crystal & case & functional & remark & shortest cell edge in the pseudocubic setting [Å] & pseudocubic lattice parameter b$_{pc}$, with a$_{pc}$ ≤ b$_{pc}$ ≤ c$_{pc}$ [Å] & pseudocubic long-axis length [Å] \\
\hline
monoclinic (P21/c) Hf0.5Zr0.5O2 with Si on 6.25% of the cation sites & clamped to the polar phase's (111) plane at -1% biaxial strain, in its own lowest orientation, one quasi-random Hf15Zr15Si2O64 cell & DFT (LDA) & not checked against measurements; the monoclinic phase is strongly distorted & 4.982 & 5.112 & 5.320 \\
polar o-phase of Hf$_{0.5}$Zr$_{0.5}$O$_{2}$ (Pca2₁) & lattice-matched to the polar phase's (111) plane under -2% biaxial strain, own minimum-energy orientation, cation disorder from a single Hf$_{16}$Zr$_{16}$O$_{64}$ SQS & DFT-r2SCAN & not checked against measurements & 5.025 & 5.040 & 5.217 \\
tetragonal P42/nmc Hf$_{0.5}$Zr$_{0.5}$O$_{2}$ co-doped with Ta on 3.12% of cation sites and N on 1.56% of anion sites & σ = 0, single SQS configuration, Zr$_{16}$Hf$_{15}$TaO$_{63}$N & DFT (LDA) & not checked against measurements & 5.017 & 5.018 & 5.107 \\
P21/c monoclinic phase of ZrO$_{2}$ with Be dopants at 3.12% of cation sites and charge-neutralizing O vacancies at 1.56% of sites & lattice-matched to the polar phase's (001) plane under 0% biaxial strain, own minimum-energy orientation, cation disorder from a single Zr$_{31}$BeO$_{63}$ SQS & DFT (LDA) & not checked against measurements & 5.034 & 5.208 & 5.236 \\
monoclinic (P21/c) ZrO2 with Sc on 3.12% of the cation sites and V on 3.12% of the cation sites & stress-free, one quasi-random Zr30ScVO64 cell & DFT-PBEsol & not checked against measurements & 5.120 & 5.188 & 5.307 \\
antipolar ZrO$_{2}$ (orthorhombic, Pbca, No. 61) with site occupancies of 12.5% La (cation) and 6.25% F (anion) & σ = 0, single SQS configuration, Zr$_{28}$La$_{4}$O$_{60}$F$_{4}$ & DFT-r2SCAN & not checked against measurements & 5.143 & 5.201 & 5.330 \\
monoclinic Sr:ZrO$_{2}$ (space group P21/c) with 6.25% Sr on the cation sublattice, 3.12% compensating vacancies on the O sublattice and sequential dopant filling of adjacent cation layers perpendicular to the polar phase's c axis & Zr$_{30}$Sr$_{2}$O$_{62}$ supercell, cell shape and volume relaxed to zero stress & DFT-r2SCAN & not checked against measurements & 5.197 & 5.236 & 5.339 \\
HfO$_{2}$ in the centrosymmetric orthorhombic Pbcn structure with niobium substituting for 6.25% of the cations and nitrogen for 3.12% of the anions & σ = 0, single SQS configuration, Hf$_{30}$Nb$_{2}$O$_{62}$N$_{2}$ & r2SCAN+rVV10 & not checked against measurements & 4.895 & 5.195 & 5.715 \\
neodymium-doped tetragonal Hf$_{0.5}$Zr$_{0.5}$O$_{2}$ (space group P42/nmc) with Nd on 18.8% of its cation sites and compensating vacancies on 4.69% of its O sites & σ = 0, single SQS configuration, Hf$_{13}$Zr$_{13}$Nd$_{6}$O$_{61}$ & r2SCAN+rVV10 & not checked against measurements; the tetragonal cell is distorted, and is tetragonal only on average; nearer to cubic than to tetragonal & 5.163 & 5.172 & 5.191 \\
P21/c monoclinic phase of ZrO$_{2}$ with Gd dopants at 6.25% of cation sites and charge-neutralizing O vacancies at 1.56% of sites & lattice-matched to the polar phase's (111) plane under +3% biaxial strain, own minimum-energy orientation, cation disorder from a single Zr$_{30}$Gd$_{2}$O$_{63}$ SQS & r2SCAN+rVV10 & not checked against measurements & 5.040 & 5.184 & 5.373 \\
antipolar orthorhombic (Pbca) HfO2 with La on 3.12% of the cation sites and Nb on 3.12% of the cation sites & stress-free, one quasi-random Hf30LaNbO64 cell & DFT-PBEsol & not checked against measurements & 5.009 & 5.062 & 5.228 \\
6.25 cat.% Y-doped tetragonal (P42/nmc) ZrO$_{2}$ with charge-compensating vacancies on 1.56% of the oxygen sites and the dopants filling consecutive cation planes perpendicular to the c axis of the polar phase & Zr$_{30}$Y$_{2}$O$_{63}$ supercell, cell shape and volume relaxed to zero stress & DFT-r2SCAN & - & 5.108 & 5.112 & 5.210 \\
Si-substituted ZrO$_{2}$ with the tetragonal P42/nmc structure and an Si cation fraction of 6.25% & σ = 0, single SQS configuration, Zr$_{30}$Si$_{2}$O$_{64}$ & r2SCAN+rVV10 & not checked against measurements & 5.062 & 5.070 & 5.207 \\
antipolar orthorhombic (Pbca) HfO2 & clamped to the polar phase's (101) plane at -3% biaxial strain, in its own lowest orientation & DFT-PBEsol & not checked against measurements & 4.867 & 5.029 & 5.212 \\
ZrO$_{2}$:Al,Ce (P21/c monoclinic), Al on 6.25% and Ce on 3.12% of cation sites, compensating vacancies on 1.56% of O sites & σ = 0, single SQS configuration, Zr$_{29}$Al$_{2}$CeO$_{63}$ & DFT-r2SCAN & not checked against measurements & 5.151 & 5.201 & 5.314 \\
Si-substituted ZrO$_{2}$ with the tetragonal P42/nmc structure and an Si cation fraction of 6.25% & lattice-matched to the polar phase's (111) plane under -3% biaxial strain, own minimum-energy orientation, cation disorder from a single Zr$_{30}$Si$_{2}$O$_{64}$ SQS & DFT-PBEsol & not checked against measurements; the tetragonal cell is distorted, and is tetragonal only on average & 5.039 & 5.045 & 5.231 \\
monoclinic (P21/c) ZrO2 with La on 6.25% of the cation sites and F on 3.12% of the anion sites & stress-free, one quasi-random Zr30La2O62F2 cell & DFT-r2SCAN & not checked against measurements & 5.203 & 5.261 & 5.365 \\
antipolar o-ZrO$_{2}$ (Pbca) with 12.5% of cation sites occupied by Gd and 12.5% by Ta & σ = 0, single SQS configuration, Zr$_{24}$Gd$_{4}$Ta$_{4}$O$_{64}$ & DFT-r2SCAN & not checked against measurements & 5.071 & 5.126 & 5.281 \\
P21/c monoclinic phase of HfO$_{2}$ with Mg dopants at 6.25% of cation sites and charge-neutralizing O vacancies at 3.12% of sites & lattice-matched to the polar phase's (001) plane under +2% biaxial strain, own minimum-energy orientation, cation disorder from a single Hf$_{30}$Mg$_{2}$O$_{62}$ SQS & r2SCAN+rVV10 & not checked against measurements & 5.105 & 5.124 & 5.308 \\
yttrium-doped tetragonal HfO$_{2}$ (space group P42/nmc) with Y on 6.25% of its cation sites and compensating vacancies on 1.56% of its O sites & lattice-matched to the polar phase's (111) plane under 0% biaxial strain, own minimum-energy orientation, cation disorder from a single Hf$_{30}$Y$_{2}$O$_{63}$ SQS & r2SCAN+rVV10 & not checked against measurements; the tetragonal cell is distorted, and is tetragonal only on average & 5.070 & 5.079 & 5.166 \\
non-polar orthorhombic Hf$_{0.5}$Zr$_{0.5}$O$_{2}$ (space group Pbcn) doped with 12.5 cat.% Ti & σ = 0, single SQS configuration, Hf$_{14}$Zr$_{14}$Ti$_{4}$O$_{64}$ & DFT-r2SCAN & not checked against measurements & 4.903 & 5.182 & 5.691 \\
silicon-doped monoclinic Hf$_{0.5}$Zr$_{0.5}$O$_{2}$, S.G. P21/c, 6.25% cation-site doping, 3.12% of O sites vacant and uncompensated & σ = 0, single SQS configuration, Hf$_{15}$Zr$_{15}$Si$_{2}$O$_{62}$ & DFT (LDA) & not checked against measurements & 5.061 & 5.080 & 5.265 \\
monoclinic (P21/c) HfO2 with Al on 12.5% of the cation sites and F on 6.25% of the anion sites & stress-free, one quasi-random Hf28Al4O60F4 cell & DFT-HSE06 & not checked against measurements & 5.082 & 5.096 & 5.331 \\
P21/c monoclinic phase of ZrO$_{2}$ with Ba dopants at 6.25% of cation sites and charge-neutralizing O vacancies at 3.12% of sites & lattice-matched to the polar phase's (001) plane under +2% biaxial strain, own minimum-energy orientation, cation disorder from a single Zr$_{30}$Ba$_{2}$O$_{62}$ SQS & DFT (LDA) & not checked against measurements & 5.112 & 5.123 & 5.359 \\